Computed values

reaction SiH2CH3* → CH3* + SiH2* on Si-terminated IrSi(011) (axes b < a < c) | rev-vdW-DF2 (remark: not checked against measurements) | reaction energy at infinite separation of the adsorbed species: -0.25 eV
tetragonal (P42/nmc) Hf0.5Zr0.5O2 with Ce on 3.12% of the cation sites, stress-free, one quasi-random Zr16Hf15CeO64 cell | DFT (PBEsol) (remark: not checked against measurements) | calculated energy gap (counting any defect levels): 2.5 eV
Pd atom occupying an W site in amorphous WN, mean over sites | RPBE on r2SCAN geometries (remark: not checked against measurements; a learned potential made the glass; some hops differ from the host atom's; sites were chosen for an easy hop of the host's atom) | E_bind to an adjacent W vacancy (> 0 for attraction): -0.20 eV
Zn/Zr co-substituted wurtzite GaN with cation-site fractions of 8.33% Zn and 8.33% Zr, (0001) film at -2% biaxial strain, one quasi-random Ga40Zn4Zr4N48 cell | DFT (PBEsol) (remark: not checked against measurements) | longitudinal bulk acoustic wave velocity along the c axis, open circuit: 7.64 km/s
gas-phase dissociation Si(OH)2(OMe) → Si(OH)2 + OCH3 | CCSD(T)//ωB97X-D3(BJ) (remark: not checked against measurements) | D_0: 2.86 eV
AlCo (Pm-3m, no. 221), freestanding 0.2-nm-thick (110)-oriented thin film, 1 atomic layer, 300 K, current along [001] | r2SCAN on rescaled PBEsol geometries (remark: not checked against measurements) | conductance per unit width in the ballistic limit (Fermi energy shifted by -0.2 eV): 2.44 G₀/nm | conductance per unit width in the ballistic limit (Fermi energy shifted by -0.1 eV): 2.49 G₀/nm | conductance per unit width in the ballistic limit (Fermi energy shifted by +0.1 eV): 2.96 G₀/nm | conductance per unit width in the ballistic limit (Fermi energy shifted by +0.2 eV): 3.46 G₀/nm
amorphous Al2O3 film surface with an areal OH density of 7.2/nm², reaction [C2H2N3]* + Mo(CO)6 → [C2H2N3]Mo(CO)5* + CO at a full inhibitor layer of 1,2,4-triazole (bound by triazole + OH* → C2H2N3* + H2O; 2.7 per nm²), less one molecule per cell,, 1.11 nm² cell | optB88-vdW//r2SCAN+rVV10 (remark: not checked against measurements; one patch of a glass that a learned potential made; the separated products may be too high; the slab has a lower form) | ΔE, separated reactants → separated products: 0.10 eV
heavily Ga-doped 4H-SiC (P6_3mc) with 2.08% substitution on the C sublattice (1.0×10²¹ cm⁻³), periodic array of neutral dopants, site beside 4 Si (hexagonal), at the undoped r2SCAN lattice, site symmetry 3m, no spin-orbit coupling | TASK on r2SCAN geometries (remark: not checked against measurements; another form is close in energy, and other methods may prefer it; one dopant per cell can't show mixed charge states) | ratio of free-carrier concentration in the host bands to dopant concentration: 0.00
monoclinic HfO2 (P21/c, no. 14), In dopant on a Hf site (InHf), charge +1, spin 1, about C1 symmetry, nucleus: O with 2 Hf at 2.07 to 2.10 Å and 1 In at 2.08 Å, 2.77 Å from the atom with the most spin | HSE06 hybrid DFT (remark: a lower, rearranged state exists) | a_iso(¹⁷O): -6.85 MHz | ¹⁷O anisotropic hfi parameter (A∥ − a)/2: -3.15 MHz | ¹⁷O NQCC: -2.89 MHz | nuclear quadrupole coupling asymmetry η: 0.53 | net spin within the atom's Voronoi cell: 0.069 electrons | net s-electron spin within the atom's projector augmented-wave sphere: 0.002 electrons
Cl substituting for Al at the Σ9 (221)[1-10] symmetric tilt grain boundary in CsCl-type RuAl, 1.25 solute atoms per nm² | r2SCAN meta-GGA | minimum Cl-Ru distance: 2.42 Å | minimum Cl-Al distance: 3.01 Å | Q_Bader of solute Cl: -0.52 e | extra boundary-normal displacement of the grains compared with the clean boundary (positive = expansion): 0.06 Å
HBr* on Al-terminated Al3Ta(110) | detailed balance with unit sticking on r2SCAN+rVV10//rev-vdW-DF2 (remark: the same calculation in rev-vdW-DF2 missed its lab check on binding energies) | log10 of the desorption rate constant in s⁻¹ at 200 °C: 11.2 | log10 of the desorption rate constant in s⁻¹ at 300 °C: 11.6 | log10 of the desorption rate constant in s⁻¹ at 400 °C: 11.9
a-In-Zn-O (cation ratio In:Zn = 1:1), In atom (bonded to 5 O; 2.13 Å from the defect) at an O vacancy (charge +2; the missing O was bonded to 3 In and 1 Zn; nearest metals In at 2.1 Å, Zn at 2.5 Å, In at 2.6 Å, In at 2.6 Å and In at 3.5 Å) | r2SCAN meta-GGA (remark: such values missed their lab check, which had only other elements; a learned potential made the glass; includes a lasting rearrangement of the glass) | ¹¹⁵In quadrupole coupling C_Q (eQV_zz/h): 154 MHz | asymmetry parameter of the nuclear quadrupole interaction: 0.28
gaseous CH2ClBr⁺, doublet, cation of: bromochloromethane | ωB97X-D3(BJ) | Hirshfeld charge on C: 0.04 e | Hirshfeld net atomic charge on each hydrogen: 0.12 e | Hirshfeld charge on Cl: 0.27 e | Hirshfeld charge on Br: 0.45 e | Hirshfeld spin on C: 0.02 | integrated spin density on each H atom (Hirshfeld partitioning): 0.00
a-InGaZnO (In:Ga:Zn = 2:2:1), In atom (neighbours O at 2.06, 2.07, 2.14, 2.15, 2.37 and 2.45 Å; nearest metal Ga at 2.97 Å), defect-free, quenched sample 6 | r2SCAN meta-GGA (remark: not checked against measurements; a learned potential made the glass) | initial-state indium 1s core-electron binding energy minus its mean value in the film without defects: -0.10 eV
Cu_6 on clean Si(100)-p(2×2) with buckled dimers, unreacted with the surface | HSE06+D3(BJ)//r2SCAN+rVV10 (remark: the same calculation in r2SCAN+rVV10 missed its lab check; an atom lies within the surface) | energy of the heaped or upright form less the flat-lying form: 0.46 eV
bare Cu(111), reaction HfCpCl3 → Hf(C5H5)Cl2* + Cl* (HfCpCl3 = trichloro(cyclopentadienyl)hafnium) at a full inhibitor layer of butanethiol (bound by BuSH → C4H9S* + ½ H2; 6.1 per nm²), less one molecule per cell,, 1.48 nm² cell, gas at 10 Pa | transition-state theory on r2SCAN+rVV10 (remark: not checked against measurements; with estimated vibrations) | log10 of the frequency factor for reaction of the adsorbed molecule in s⁻¹ at 250 °C: 12.7 | log k (base 10, k in s⁻¹) for the surface reaction from the adsorbed state at 250 °C: -10.9